Crystal & Case & Method & Remark & Result \\
\hline
Be-doped monoclinic ZrO$_{2}$ (P21/c) with Be on 3.12% of cation sites and charge-compensating vacancies on 1.56% of O sites & on a (001) polar-phase template at +2% epitaxial strain, in its own energetically favored orientation, one Zr$_{31}$BeO$_{63}$ quasirandom configuration & DFT (PBEsol) & not checked against measurements & calculated VBM–CBM gap (counting any defect levels) 3.6 eV \\
polar orthorhombic Hf$_{0.5}$Zr$_{0.5}$O$_{2}$ doped with 6.25% Sc (cation-site basis) with both compensating (1.56%) and uncompensated (1.56%) vacancies on the O sites & relaxed lattice parameters and positions (zero stress), one Hf$_{15}$Zr$_{15}$Sc$_{2}$O$_{62}$ SQS, no configurational averaging & HSE06 on r2SCAN+rVV10 geometries & not checked against measurements & calculated VBM–CBM gap (counting any defect levels) 2.1 eV \\
rutile TiO$_{2}$ with 1 Ti replaced by Al and 1 interstitial hydrogen in a supercell of 8 formula units & lowest-energy configuration found, (110) film coherently strained to SnO$_{2}$, space group P1 & HSE06 on r2SCAN+rVV10 geometries & not checked against measurements & calculated VBM–CBM gap 3.9 eV \\
Hf$_{0.5}$Zr$_{0.5}$O$_{2}$:Sc (Pca2₁, 6.25% cation-site substitution, 1.56% of O sites vacant for charge balance) & (111)-oriented film at +3% biaxial strain, single Hf$_{15}$Zr$_{15}$Sc$_{2}$O$_{63}$ special quasirandom structure & DFT (PBEsol) & not checked against measurements & calculated VBM–CBM gap (counting any defect levels) 3.6 eV \\
wurtzite-structure GaN & (0001) film, 0% biaxial strain, homogeneous polarization switching via the h-BN-like structure & HSE06 on r2SCAN+rVV10 geometries & - & calculated VBM–CBM gap (at the transition state) 3.3 eV \\
polar orthorhombic HfO$_{2}$ containing Sn on 3.12% of cation sites and uncompensated V_O on 1.56% of O sites & relaxed lattice parameters and positions (zero stress), one Hf$_{31}$SnO$_{63}$ SQS, no configurational averaging & r2SCAN meta-GGA & not checked against measurements & calculated VBM–CBM gap (counting any defect levels) 3.2 eV \\
calcium- and tin-codoped wurtzite GaN, with 12.5% and 12.5% of cation sites occupied, respectively & relaxed lattice parameters and positions (zero stress), one Ga$_{36}$Ca$_{6}$Sn$_{6}$N$_{48}$ SQS, no configurational averaging & HSE06 hybrid DFT & this method missed its lab check & calculated VBM–CBM gap (counting any defect levels) 1.7 eV \\
Hf$_{0.5}$Zr$_{0.5}$O$_{2}$ with the monoclinic P21/c structure and 3.12% cationic substitution by Si & relaxed lattice parameters and positions (zero stress), one Zr$_{16}$Hf$_{15}$SiO$_{64}$ SQS, no configurational averaging & HSE06 on r2SCAN+rVV10 geometries & not checked against measurements & calculated VBM–CBM gap (counting any defect levels) 5.3 eV \\
rs-AlN with 4.17 cation% Mg and 4.17 cation% Zr & relaxed lattice parameters and positions (zero stress), one Al$_{44}$Mg$_{2}$Zr$_{2}$N$_{48}$ SQS, no configurational averaging & DFT-LDA & the same calculation in HSE06 missed its lab check & calculated VBM–CBM gap (counting any defect levels) 2.6 eV \\
Hf$_{0.5}$Zr$_{0.5}$O$_{2}$:Ca (Pca2₁, 3.12% cation-site substitution, 1.56% of O sites vacant for charge balance) & (111)-oriented film at 0% biaxial strain, single Zr$_{16}$Hf$_{15}$CaO$_{63}$ special quasirandom structure, lowest unconstrained polarization-switching path found for 32 formula units & HSE06 on r2SCAN+rVV10 geometries & - & calculated VBM–CBM gap (at the transition state) 5.6 eV \\
monoclinic HfO$_{2}$, space group P21/c & in-plane lattice fixed to the polar phase's (001) plane at -1% biaxial strain, most stable orientation of this phase & HSE06 on r2SCAN+rVV10 geometries & not checked against measurements & calculated VBM–CBM gap 5.8 eV \\
Ruddlesden-Popper Sr$_{3}$Ti$_{2}$O$_{7}$ with 1 Ti replaced by Zr per 2 formula units & SG C2, stress = 0 & DFT (PBEsol) & not checked against measurements; its symmetry isn't settled & calculated VBM–CBM gap 2.0 eV \\
antipolar orthorhombic (Pbca) Hf0.5Zr0.5O2 & clamped to the polar phase's (111) plane at +3% biaxial strain, in its own lowest orientation, one quasi-random Hf16Zr16O64 cell & HSE06 on r2SCAN+rVV10 geometries & not checked against measurements & calculated VBM–CBM gap 5.4 eV \\
polar o-phase (Pca21) HfO$_{2}$ containing uncompensated O vacancies at a site concentration of 6.25% & stress-free conditions, Hf$_{32}$O$_{60}$ computational cell, 32 formula units reversing polarization by the lowest-barrier unconstrained path located & HSE06 on r2SCAN+rVV10 geometries & - & calculated VBM–CBM gap (at the transition state) 1.8 eV \\
antipolar HfO$_{2}$ (orthorhombic, Pbca, No. 61) with cation-site occupancies of 6.25% La and 6.25% Y and a compensating O-site vacancy fraction of 3.12% & relaxed lattice parameters and positions (zero stress), one Hf$_{28}$La$_{2}$Y$_{2}$O$_{62}$ SQS, no configurational averaging & HSE06 on r2SCAN+rVV10 geometries & not checked against measurements & calculated VBM–CBM gap (counting any defect levels) 5.6 eV \\
few-layer MoSe$_{2}$ (4 layers, stacking order AbA CaC AbA BaB) & site order: bottom to top, uppercase = anion & DFT-LDA & not checked against measurements & calculated VBM–CBM gap 0.9 eV \\
Al$_{0.67}$Sc$_{0.33}$N (wurtzite), B content 16.7% of cation sites & (0001)-oriented film at +1% biaxial strain, single Al$_{24}$Sc$_{16}$B$_{8}$N$_{48}$ special quasirandom structure & DFT-LDA & the same calculation in HSE06 missed its lab check & calculated VBM–CBM gap (counting any defect levels) 2.0 eV \\
Pca2_1 Hf$_{0.5}$Zr$_{0.5}$O$_{2}$:(Y,Gd) with 3.12% Y and 3.12% Gd on the cation sublattice and 1.56% charge-compensating V_O on the O sublattice & stress-free, single Hf$_{15}$Zr$_{15}$YGdO$_{63}$ special quasirandom structure, collective polarization reversal through the nonpolar tetragonal intermediate & HSE06 on r2SCAN+rVV10 geometries & 4f levels left out & calculated VBM–CBM gap (at the transition state) 5.3 eV \\
HfO$_{2}$ + 3.12 at.% Al + 3.12 at.% Nb (cation basis), orthorhombic Pbca, antipolar & relaxed lattice parameters and positions (zero stress), one Hf$_{30}$AlNbO$_{64}$ SQS, no configurational averaging & HSE06 on r2SCAN+rVV10 geometries & not checked against measurements & calculated VBM–CBM gap (counting any defect levels) 4.7 eV \\
AlN (wurtzite), Sc content 27.1% of cation sites & fully relaxed, one Al$_{35}$Sc$_{13}$N$_{48}$ SQS, uniform switching through the layered hexagonal (P6_3/mmc) structure & HSE06 on r2SCAN+rVV10 geometries & - & calculated VBM–CBM gap (at the transition state) 3.1 eV \\
ZrO$_{2}$:(Gd,Ta) in the polar Pca2₁ phase, on 12.5% and 12.5% of cation sites respectively & relaxed lattice parameters and positions (zero stress), one Zr$_{24}$Gd$_{4}$Ta$_{4}$O$_{64}$ SQS, no configurational averaging & HSE06 on r2SCAN+rVV10 geometries & not checked against measurements; 4f levels left out & calculated VBM–CBM gap (counting any defect levels) 5.2 eV \\
ZrO$_{2}$:La (Pca2₁, 6.25% cation-site substitution, 1.56% of O sites vacant for charge balance) & (001)-oriented film at -2% biaxial strain, single Zr$_{30}$La$_{2}$O$_{63}$ special quasirandom structure & HSE06 on r2SCAN+rVV10 geometries & not checked against measurements & calculated VBM–CBM gap (counting any defect levels) 5.0 eV \\
Y-substituted Ga$_{0.75}$Sc$_{0.25}$N in the layered hexagonal phase, kept flat, with Y at 16.7% cation-site occupancy & relaxed lattice parameters and positions (zero stress), one Ga$_{28}$Sc$_{12}$Y$_{8}$N$_{48}$ SQS, no configurational averaging & DFT (PBEsol) & the same calculation in HSE06 missed its lab check & calculated VBM–CBM gap (counting any defect levels) 1.3 eV \\
tetragonal ZrO$_{2}$ (P42/nmc) & in-plane lattice fixed to the polar phase's (101) plane at -1% biaxial strain, most stable orientation of this phase & HSE06 on r2SCAN+rVV10 geometries & not checked against measurements & calculated VBM–CBM gap 5.7 eV \\
Al$_{0.67}$Sc$_{0.33}$N (wurtzite), La content 4.17% of cation sites & relaxed lattice parameters and positions (zero stress), one Al$_{30}$Sc$_{16}$La$_{2}$N$_{48}$ SQS, no configurational averaging & HSE06 hybrid DFT & this method missed its lab check & calculated VBM–CBM gap (counting any defect levels) 4.1 eV \\
rock-salt Al$_{0.75}$Sc$_{0.25}$N with 12.5% of the cations replaced by Ca and 4.17% of the N atoms removed for charge neutrality & relaxed lattice parameters and positions (zero stress), one Al$_{30}$Sc$_{12}$Ca$_{6}$N$_{46}$ SQS, no configurational averaging & HSE06 on r2SCAN+rVV10 geometries & this method missed its lab check & calculated VBM–CBM gap (counting any defect levels) 2.0 eV \\
single layer of In$_{2}$S$_{3}$ adopting an α-In$_{2}$Se$_{3}$-type lattice & biaxial strain of -4%, optimized from a polar starting geometry, lower metal four-coordinate and upper metal six-coordinate & PBEsol with spin-orbit coupling & not checked against measurements; another form is lower than the polar one & calculated VBM–CBM gap 1.1 eV \\
AlN (wurtzite), Lu content 33.3% of cation sites & (0001) film, +2% biaxial strain, Al$_{32}$Lu$_{16}$N$_{48}$ SQS cell, homogeneous polarization switching via the h-BN-like structure & HSE06 on r2SCAN+rVV10 geometries & - & calculated VBM–CBM gap (at the transition state) 2.5 eV \\
Hf-doped rutile TiO$_{2}$ (6 Hf replacing Ti in 8 formula units) & one SQS supercell relaxed to zero stress, Cm symmetry & HSE06 on r2SCAN+rVV10 geometries & not checked against measurements & calculated VBM–CBM gap 4.3 eV \\
monoclinic (P21/c) Hf0.5Zr0.5O2 with Nb on 12.5% of the cation sites and N on 6.25% of the anion sites & stress-free, one quasi-random Hf14Zr14Nb4O60N4 cell & HSE06 hybrid DFT & not checked against measurements & calculated VBM–CBM gap (counting any defect levels) 4.1 eV \\
HfO$_{2}$:Ba (Pca2₁, 3.12% cation-site substitution, 1.56% of O sites vacant for charge balance) & 0 GPa, one Hf$_{31}$BaO$_{63}$ quasirandom supercell, lowest of the unconstrained ferroelectric switching paths found, 32 formula units & HSE06 on r2SCAN+rVV10 geometries & - & calculated VBM–CBM gap (at the transition state) 5.5 eV \\
t-phase (P42/nmc) HfO$_{2}$ with Ce dopants on 6.25% of cation sites filling adjacent cation planes in turn, planes normal to c in the polar phase & unstrained Hf$_{30}$Ce$_{2}$O$_{64}$ supercell & r2SCAN meta-GGA & not checked against measurements & calculated VBM–CBM gap (counting any defect levels) 2.6 eV \\